When one impact of a neutral 50 eV Ar atom on bare W(110) (incident at 55° from the normal, on a line that passes 1.26 Å from W at the top and 1.01 Å from W at the top, slab at 0 K) is calculated with r2SCAN molecular dynamics (remark: one trajectory, not a mean), the kinetic energy of the reflected Ar is 38.83 eV, the share of its energy that the reflected Ar keeps is 77.7 %, the exit angle of the reflected Ar (from the normal) is 35 degrees and the scattering angle of the reflected Ar (from its incident direction) is 91 degrees.
When one impact of a neutral 15 eV Ar atom on bare Ge(100), with buckled dimers (p(2×2)) (incident along the normal, on a line that passes 1.00 Å from Ge 1.6 Å below the top and 1.57 Å from Ge 3.0 Å below the top, slab at 0 K) is calculated with r2SCAN molecular dynamics (remark: not checked against measurements; one trajectory, not a mean), the kinetic energy of the reflected Ar is 3.91 eV, the share of its energy that the reflected Ar keeps is 26.1 %, the exit angle of the reflected Ar (from the normal) is 34 degrees and the scattering angle of the reflected Ar (from its incident direction) is 146 degrees.
We ran r2SCAN molecular dynamics on one impact of a neutral 50 eV Ar atom on reconstructed F-terminated a-Al2O3 surface (incidence along the surface normal, lateral distance 0.41 Å to the Al atom 1.6 Å below the top and 1.94 Å to the O atom 0.8 Å below the top, slab temperature 0 K) (remark: not checked against measurements; one trajectory, not a mean; a learned potential made the glass) and found that its kinetic energy of the reflected Ar is 2.79 eV, its share of its energy that the reflected Ar keeps is 5.6 %, its exit angle of the reflected Ar (from the normal) is 34 degrees and its scattering angle of the reflected Ar (from its incident direction) is 146 degrees.
When one impact of a neutral 25 eV Ar atom on initially bare monoclinic HfO2(-111), after adding 10.7 HCl per nm² (incidence along the surface normal, lateral distance 1.65 Å to the Cl atom 1.4 Å below the top and 0.67 Å to the H atom 4.0 Å below the top, slab temperature 0 K) is calculated with r2SCAN molecular dynamics (remark: not checked against measurements; the total energy wasn't well conserved; one trajectory, not a mean), the kinetic energy of the reflected Ar is 1.44 eV, the share of its energy that the reflected Ar keeps is 5.7 %, the kinetic energy of the HfCl6OH4 (stretched, or already in pieces) ejected from the front is 0.78 eV and the rotational and vibrational kinetic energy of the HfCl6OH4 (stretched, or already in pieces) ejected from the front (as it comes clear) is 0.79 eV.
When one impact of a neutral 25 eV Ar atom on β-phase Si3N4(0001) functionalized with 6.0 NH2 nm⁻² and 6.0 NH nm⁻² (incident along the normal, aimed at a point 0.1 Å from the highest Si atom, on a line that passes 0.52 Å from H 0.9 Å above the top and 0.98 Å from N at the top, slab at 0 K) is calculated with r2SCAN molecular dynamics (remark: not checked against measurements; one trajectory, not a mean), the kinetic energy of the reflected Ar is 3.50 eV, the share of its energy that the reflected Ar keeps is 14.0 %, the exit angle of the reflected Ar (from the normal) is 12 degrees and the scattering angle of the reflected Ar (from its incident direction) is 168 degrees.